r2SCAN+rVV10 run on amorphous SiO2 with 4.1 OH per nm², band of the Si-O stretch of OH bonded to Si (mixed with the motion of the slab's own bonds; the lower in wavenumber of 2 such; one mode per cell) at the reacting site before the step O-H* + SiMe3Cl → O-SiMe2Cl* + CH4, 1.5 nm² cell (remark: one small patch, and a learned potential made the glass) finished: mean length of the stretching bonds = 1.633 Å, Cartesian force constant between the bond's two atoms (along the bond) = 25.9 eV/Å²